According to PBE, Ir/Re(0001) under +1.5% strain at 180 °C has a d-band center ε_d of -2.17 eV, a lowest ΔE for place exchange with the second layer of 0.30 eV, a CO adsorption energy E_ads of -1.79 eV, a M-CO stretch of top-site CO of 475 cm^-1 and a vibrational frequency of the C–O stretch of CO on the atop site of 2029 cm^-1.